Computed values

crystal  symmetry  case  method  remark  result
AgIn$_{5}$ intermetallic  I4/mcm, No. 140  -  DFT-LDA  doubtful: it includes the strain energy of another functional's geometry  E$_{form}$ 0.01 eV atom⁻¹
Ni2AuZn  P4/mmm  at 7.5 GPa  DFT (PBEsol)  -  cell length a 3.711 Å; unit-cell parameter c 3.542 Å; D$_{calc}$ 12.93 g/cm3; average nearest-neighbor distance 2.565 Å; d$_{min}$(Ni–first shell) 2.565 Å; largest Ni–ligand distance in the first coordination shell 2.624 Å
Hg3ZnTe4  Amm2  -  PET-MAD-S 1.6 (machine-learned potential)  without LO-TO splitting  highest Γ-point phonon frequency 163 cm⁻¹
Ag3 As1 O3  R3c, No. 161  ε$_{biax}$ = -0.75% in the (0001) plane  MACE-MPA-0+D3(BJ) (machine-learned potential)  -  cell volume per atom 13.8 Å3/atom